Calculated properties

outdiffusion of oxygen at the PtSi(011) surface with Si termination, axes b < a < c, 1.3 O atoms/nm², from its most stable site 2.37 to 4.73 Å deep to that up to 2.37 Å deep by RPBE + harmonic transition-state theory on rescaled rev-vdW-DF2 geometries and vibrations (remark: not checked against measurements) -> log10 of the rate coefficient in 1/s at 200 °C 4.9, log10 of the rate coefficient in 1/s at 300 °C 6.3, log10 of the rate coefficient in 1/s at 400 °C 7.3
beta-Ga$_2$O$_3$, Li$_{\mathrm{Ga}}$–C$_{\mathrm{O}}$ complex, charge +2, on the O site with 3 Ga at 1.84 to 1.94 Å, the O site with 4 Ga at 1.87 to 2.07 Å and the Ga site with 6 O at 1.94 to 2.08 Å, atom: Li with 4 O at 1.81 to 2.25 Å and 1 C at 2.39 Å, part of the defect by PBEsol ΔSCF on r²SCAN geometries (remark: such values missed their lab check, which had only other elements) -> ΔE$_B$(Li 1s) relative to Li_Ga (q = -2) 2.04 eV
unmodified RuAl (110) surface, ordered monolayer of the alkyne C20H38 (R-C≡CH → RCC* + ½ H2, R = octadecyl), 5.32 molecules/nm², 2 per cell by rev-vdW-DF2 (remark: r2SCAN+rVV10's magnetism here may be an artefact) -> number of gauche defects in the tails 0 per cell, mean number of adsorbate–substrate bonds 5 per molecule, average C–Ru bond length (molecule–surface) 2.12 Å, average C–Al bond length (molecule–surface) 2.21 Å
zinc-blende ZnSe (space group F$\bar{4}$3m, #216), N$_{\mathrm{Se}}$, q = -1, n$_{def}$ = 1 × 10²⁰ cm⁻³, no scattering by free carriers by HSE06 (partly with r²SCAN force constants) + T-matrix and Boltzmann transport (remark: the same calculation in r2SCAN missed its lab check on dopants that give free carriers; the defect's scattering is probably a little low) -> mean phonon relaxation rate due to defect scattering at 0.5 THz 0.033 ns⁻¹, mean phonon relaxation rate due to defect scattering at 1 THz 0.75 ns⁻¹, mean phonon relaxation rate due to defect scattering at 1.5 THz 5.4 ns⁻¹, mean phonon relaxation rate due to defect scattering at 2 THz 30 ns⁻¹, mean phonon relaxation rate due to defect scattering at 3 THz 100 ns⁻¹
(0001) surface of α-quartz SiO$_2$ bearing 9.7 geminal silanols per nm², band of the antisymmetric Hf-Cl stretch of Cl bonded to Hf (2 modes per cell) at the reacting site after the step O-H* + HfCl4 → O-HfCl3* + HCl, cell area 1.4 nm² by rev-vdW-DF2 (remark: not checked against measurements; the product may have lower forms; less sure, as it couples to atoms that were held) -> absolute IR intensity A per cell (E-field perpendicular to the surface) 10 km/mol
single Cu adatom on Sn-substituted Al(111) (Sn in 1/4 of the top layer) by DFT-PBEsol (remark: not checked against measurements; the adatom is metastable, as it's lower once it enters or rearranges the surface; the added element's arrangement is assumed) -> lowest hopping diffusion barrier 0.611 eV, activation energy for adatom exchange with a surface atom 0.407 eV
SiMe3Cl adsorbed on Ge(111), with one H on each top Ge atom, coverage 0.80 per nm², intact by r²SCAN+rVV10 -> adsorption-induced deformation energy of the surface 0.00 eV, adsorbate deformation energy 0.00 eV, interaction energy of the deformed adsorbate and surface -0.28 eV, nonlocal dispersion contribution to the adsorption energy -0.23 eV
amorphous In-Zn oxide (In:Zn = 1:2), H atom (of a hydroxyl; nearest O at 0.968 and 2.38 Å; its O has In at 2.22 Å (which has 6 O), In at 2.23 Å (6 O)) at interstitial H (charge -1; as a hydroxyl; nearest metals In at 2.5 Å, In at 2.6 Å, In at 2.8 Å, In at 2.9 Å and In at 3.3 Å) by LAK on r²SCAN geometries (remark: such values missed their lab check, which had only other elements; a learned potential made the glass; metals trap two of the electrons, and in HSE06 such forms are almost never as stable as charge +1; includes a lasting rearrangement of the glass) -> ²H quadrupolar coupling constant (C_Q) 0.304 MHz, electric field gradient asymmetry parameter 0.00
amorphous oxide of Ga and Zn in the atomic ratio 2:1, Ga atom (neighbours O at 1.79, 1.83 and 1.89 Å; H at 1.66 Å; nearest metal Zn at 3.05 Å; 1.66 Å from the defect) at an O vacancy holding one H (charge 0; as H on metal; the missing O was bonded to 3 Ga; nearest metals Ga at 1.7 Å, Ga at 2.0 Å, Ga at 2.0 Å, Zn at 3.5 Å and Ga at 3.5 Å) by DFT-r2SCAN (remark: not checked against measurements; a learned potential made the glass; this method's Ga and In couplings were 30 to 70% too small in two measured radicals; the isotropic part lacks core polarization; this form is never the stable one in HSE06) -> A$_{iso}$(⁶⁹Ga) 541 MHz, ⁶⁹Ga hyperfine tensor eigenvalue closest to zero 505 MHz, principal ⁶⁹Ga HFCC (middle in magnitude) 509 MHz, principal value of A(⁶⁹Ga) with the largest magnitude 609 MHz
amorphous oxide of Ga and Zn in the atomic ratio 1:5, Zn atom (bonded to 4 O; 3.84 Å from the defect) at an O vacancy (charge 0; the missing O was bonded to 1 Ga and 2 Zn; nearest metals Zn at 1.6 Å, Zn at 1.6 Å, Ga at 2.4 Å, Zn at 2.7 Å and Zn at 2.8 Å) by HSE06 on r²SCAN geometries (remark: such values missed their lab check; a learned potential made the glass) -> C_Q (e²qQ/h) of ⁶⁷Zn 14.7 MHz
rutile SnO$_2$, Zn$_{\mathrm{Sn}}$–N$_{\mathrm{O}}$ complex, minimum-energy configuration at every charge state by DD-r²SCAN (remark: not checked against measurements) -> ε(3+/2+) − E$_v$ 2.01 eV, linear pressure coefficient of ε(+3/+2) − E$_{VBM}$ -12 meV/GPa, pressure coefficient of the (+3/+2) transition level relative to the conduction band, as depth below the CBM 66 meV/GPa
chd adsorbed on Mo(110) precovered with 2.3 (Cp) per nm², 1.75 nm² cell, chd: 1,3-cyclohexadiene by rev-vdW-DF2 (remark: this method missed its lab check on clean surfaces) -> adsorption energy ΔE$_{ads}$ (exothermic negative) -2.18 eV
diamond cubic Si (space group Fd$\bar{3}$m, #227), Cr$_{\mathrm{i}}$–Au$_{\mathrm{Si}}$ complex, spin-polarized, total moment 3 μB at charge state 0 and 4 μB at charge state -1 by HISS -> mass-weighted structural difference ΔQ = (Σ m$_i$ ΔR_i²)^½ between charge states 0 and -1 1.84 amu^½ Å, largest atom displacement on changing charge state, 0/-1 0.09 Å
amorphous oxide with a metal composition of In:Ga:Zn = 1:2:1, O atom (bonded to 2 Ga and 1 Zn; to 2 Ga and 2 Zn without the defect; 1.80 Å from the defect) at an O vacancy holding two H (charge +2; as one H on metal and a hydroxyl; the missing O was bonded to 2 Ga and 1 Zn; nearest metals Ga at 1.6 Å, Zn at 2.7 Å, Ga at 2.8 Å, Ga at 2.8 Å and Ga at 3.1 Å) by HSE06 on r²SCAN geometries (remark: such values missed their lab check; a learned potential made the glass; the sign means little, as η is near 1) -> ¹⁷O QCC (C_Q) -3.68 MHz
HfO$_2$ (polar orthorhombic Pca2₁) doped with Er on 6.25% of the cation sublattice and charge-balanced by vacancies on 1.56% of O sites, (111) film, 0% biaxial strain, Hf$_{30}$Er$_2$O$_{63}$ SQS cell, homogeneous polarization switching with polar and spacer layers interchanged by DFT-PBEsol (remark: not checked against measurements) -> ferroelectric switching barrier 61.3 meV per formula unit, energy of the switched state relative to the initial state, with the dopant sites unchanged 15.5 meV per formula unit, switched charge density along c divided by two (P$_s$) 49.5 μC/cm2
oxygen vacancy in amorphous In–Ga–Zn–O (In:Ga:Zn = 5:1:6), N = 162 atoms, sample 2 by HISS + transition-state theory with r²SCAN prefactors (remark: a learned potential made the glass; not checked against measurements; corrected for the glass's own relaxation) -> defect diffusivity at 100 °C in charge state +2, as log10(D in cm²/s) -20.3, defect diffusivity at 200 °C in charge state +2, as log10(D in cm²/s) -16.1, defect diffusivity at 300 °C in charge state +2, as log10(D in cm²/s) -13.5, defect diffusivity at 400 °C in charge state +2, as log10(D in cm²/s) -11.6